DFT results

## monoclinic C6F2N4S2 (P2_1/c), under an applied pressure of 6 GPa
r²SCAN+D3(BJ) results
harmonic average of the effective mass of holes over crystal directions: 2.194 m_e

## monoclinic Pb3STeSe (C2/m), (100) plane strained biaxially by +1.2%
AM05 results
remark: doubtful
harmonic average of the effective mass of holes over crystal directions: 0.138 m_e

## AsS (C2/c), at 1.5 GPa
TASK results
harmonic average of the effective mass of holes over crystal directions: 0.651 m_e

## MgSn3O4 (I4mm), +2.4% shear strain between [110] and [001]
LDA results
harmonic average of the effective mass of holes over crystal directions: 0.925 m_e

## tetragonal CFN (I4mm)
rVV10 results
remark: doubtful
harmonic average of the effective mass of holes over crystal directions: 3.694 m_e

## InSiTe3, 2D sheet, strained -3% along both in-plane axes
HSEsol results
remark: doubtful
harmonic average of the effective mass of holes over crystal directions: 0.269 m_e

## tetragonal ordered Zr0.75Ti0.25O2 (I-42m), +1.6% (001) biaxial strain, out-of-plane dimension fixed
HSE06 results
remark: doubtful
harmonic average of the effective mass of holes over crystal directions: 1.717 m_e

## orthorhombic NiSrF4 (Cmcm)
PBEsol results
remark: doubtful
harmonic average of the effective mass of holes over crystal directions: 2.786 m_e